the reaction Ru(PhEt)(chd)* → Ru(cyclo[C(CHCH3)CHCHCHCHCH])(chd)* + H* on Ru(0001) precovered with 5.0 O per nm², 1.59 nm² cell, PhEt: ethylbenzene, chd: 1,3-cyclohexadiene by harmonic transition-state theory on RPBE//rev-vdW-DF2 (remark: any barrier to entering the layer is left out; may be too fast, as any rise to the separated fragments isn't counted) → log10 of the reactive sticking coefficient at 300 °C, neglecting site blocking by the layer -15.5
cubic diamond (C), Ni_C defect, charge-state-specific ground-state geometry by DD-r2SCAN (remark: the spin is unsure) → P_min (q = 0), lowest principal value of the elastic dipole tensor Pij (P > 0 for expansion) 14.4 eV, P2 (q = 0), elastic dipole tensor eigenvalue with P1 ≤ P2 ≤ P3 (positive for expansion) 28.5 eV, largest principal value of the elastic dipole tensor in charge state 0 (positive for lattice expansion) 28.5 eV
adlayer of EtCp on Ni/Si-terminated NiSi(010) (axes b < a < c), supercell area of 1.73 nm² by rev-vdW-DF2 (remark: not checked against measurements) → average formation energy per adsorbate at a coverage of 0.6 nm⁻², relative to gas-phase CH4 and H2 5.16 eV, average formation energy per adsorbate at a coverage of 1.2 nm⁻², relative to gas-phase CH4 and H2 5.30 eV, average formation energy per adsorbate at a coverage of 1.7 nm⁻², relative to gas-phase CH4 and H2 5.40 eV, average formation energy per adsorbate at a coverage of 2.3 nm⁻², relative to gas-phase CH4 and H2 5.56 eV, average formation energy per adsorbate at a coverage of 2.9 nm⁻², relative to gas-phase CH4 and H2 5.80 eV, average formation energy per adsorbate at a coverage of 3.5 nm⁻², relative to gas-phase CH4 and H2 5.96 eV
amorphous Si3N4 surface with 4.3 NH2 nm⁻² and 4.3 NH nm⁻², reaction N-H* + Hf(NO3)4 → N-Hf(NO3)3* + HNO3 at a full inhibitor layer of acetic acid (bound by AcOH + NH2* → C2H3O2* + NH3; 4.3 per nm²), surface cell area 1.16 nm², p = 10 Pa by transition-state theory on HSE06-D3(BJ)//r2SCAN+rVV10 (remark: not checked against measurements; from a constrained structure, not a true saddle; its edge-sharing tetrahedra may be unusually reactive; one patch of a glass that a learned potential made; the slab has a lower form; with estimated vibrations) → base-10 logarithm of the per-site net rate in s⁻¹ at 150 °C, assuming no competing reactions -13.4, base-10 logarithm of the per-site net rate in s⁻¹ at 250 °C, assuming no competing reactions -11.5, base-10 logarithm of the per-site net rate in s⁻¹ at 350 °C, assuming no competing reactions -10.3
otherwise H-terminated 4H-SiC(0001) with bilayer steps, reaction SiH3* → SiH3(g) (desorption of a radical) at a surface C atom at a step's edge, H* on an C next to the site, 2.62 nm² cell by RPBE//r2SCAN+rVV10 (remark: not checked against measurements) → desorption energy 2.70 eV
splitting of WO2(CH3)Cl* into co-products WO2Cl* and CH3* on the (110) face of tungsten by harmonic transition-state theory on r2SCAN+rVV10//rev-vdW-DF2 (remark: the same calculation in rev-vdW-DF2 missed its lab check on barriers; an earlier saddle may be higher; the saddle is mainly another motion than the bond's breaking) → lg(k_fwd/s⁻¹) at 200 °C 7.5, lg(k_fwd/s⁻¹) at 300 °C 8.3, lg(k_fwd/s⁻¹) at 400 °C 8.8, common logarithm of the rate constant of the back reaction in s⁻¹ per site, at 300 °C and unit coverages 2.5
an isolated pair of neutral Pd and Tl atoms, lowest electronic state found, relative to the separate atoms by scalar-relativistic ωB97M-V (remark: not checked against measurements) → pair interaction energy at an interatomic distance of 0.4 Å 8280.9 eV, pair interaction energy at an interatomic distance of 0.45 Å 5778.4 eV, pair interaction energy at an interatomic distance of 0.5 Å 4160.2 eV, pair interaction energy at an interatomic distance of 0.6 Å 2313.9 eV, pair interaction energy at an interatomic distance of 0.7 Å 1337.1 eV, pair interaction energy at an interatomic distance of 0.8 Å 790.4 eV
Rh (Fm-3m), free-standing 1.1 nm thick (111) film, 5 atomic layers thick, top surface covered by an ordered nitrogen overlayer at 8 atoms nm⁻², T = 300 K, current ∥ [1-21] by PBEsol on rescaled r2SCAN geometries (remark: not checked against measurements; functionals differ widely on its moments) → ballistic conductance per width G/W at -0.2 eV relative to the Fermi level 22.0 G₀/nm, ballistic conductance per width G/W at -0.1 eV relative to the Fermi level 23.5 G₀/nm, ballistic conductance per width G/W at +0.1 eV relative to the Fermi level 21.1 G₀/nm, ballistic conductance per width G/W at +0.2 eV relative to the Fermi level 20.7 G₀/nm
clean NiAl(110) slab, C atom (bonded to H, N and C; one of 2 alike) of intact adsorbed pyridine, adsorption density 1.08 nm⁻² by RPBE ΔSCF on r2SCAN+rVV10 geometries (remark: not checked against measurements) → core-level C 1s binding-energy shift (relative to C bonded to H, N and C in gaseous pyridine, after adding the adsorbate-free surface's work function) -1.41 eV
L12 MgAg3, r2SCAN-optimized geometry by r2SCAN with spin–orbit coupling + Boltzmann transport with a constant relaxation time (remark: the same calculation in r2SCAN missed its lab check on Hall coefficients for a constant mean free path) → low-field Hall coefficient R0 at T = 295 K -0.469 ×10⁻¹⁰ m³/C
gas-phase reaction Hf(iBu)Cl3 → HfHCl3 + Me2C=CH2 by r2SCAN-D4//PBE0-D3(BJ) (remark: not checked against measurements; the saddle lies below the separated products) → enthalpy of activation at 298 K (one step) 99.2 kJ mol⁻¹
gaseous [(ZnCl2)2]⁻, doublet, rearranged, anion of: zinc dichloride dimer by ωB97X-D3(BJ) → lowest Hirshfeld atomic spin density among the Cl atoms 0.00, maximum Hirshfeld net spin (α − β) at any one chlorine centre 0.06
Ca5Ir (Pnma), crystal structure from r2SCAN, cell edges c, a, b in order of increasing length by r2SCAN with spin–orbit coupling + Boltzmann transport with a constant relaxation time (remark: the same calculation in r2SCAN missed its lab check on Hall coefficients for a constant mean free path) → weak-field ordinary Hall coefficient at 295 K with the magnetic field along the a axis -11.1 ×10⁻¹⁰ m³/C, ordinary RH (B ∥ b, B → 0, 295 K) -2.60 ×10⁻¹⁰ m³/C, normal Hall coefficient at 295 K in a weak magnetic field parallel to c (negative for n-type conduction) -7.17 ×10⁻¹⁰ m³/C, directional mean of the ordinary Hall coefficient for ωcτ ≪ 1 at 295 K (RH < 0 for electrons) -6.97 ×10⁻¹⁰ m³/C
amorphous In-Ga-Zn oxide (In:Ga:Zn = 1:1:2), O atom (bonded to 1 Ga and 2 Zn at 1.81 to 2.05 Å), defect-free, quenched sample 3 by LAK on r2SCAN geometries (remark: such values missed their lab check; a learned potential made the glass) → electric quadrupole coupling constant C_Q of the O-17 nucleus -3.18 MHz
Mo(211) (bcc) + 4.1 at./nm² Cl (random deposition + anneal), mean of 2 realizations, slab cross-section 146 Å² by r2SCAN (remark: not checked against measurements; the samples are probably one ordered structure) → share of surface-reflected electrons that conserve k∥ 0.58, fraction of electrons undergoing interband reflection 0.34
reaction Al(C2H5)2(acac)* → Al(C2H5)2* + acac* on Al-terminated RuAl(100), acac: acetylacetonate by optB88-vdW//rev-vdW-DF2 (remark: this method puts whole depositions too far uphill) → ΔrE for separately adsorbed species 1.66 eV